Calculated properties

| Crystal | Space group | System | Method | Remark | Theoretical band gap Eg [eV] |
|---|---|---|---|---|---|
| TaNb5 | Cmmm | lattice fixed to that of TaMo5 | HISS | - | 0.00 |
| ScInAlN3 | P3m1 | at p = 2 GPa | DD-PBE0 | - | 2.58 |
| RbNaZn2P2 | P4mm | - | MS1 | - | 0.97 |
| MnCr2S4 | P-1 | on the lattice of MnCr2Se4 | HSEsol | doubtful | 2.15 |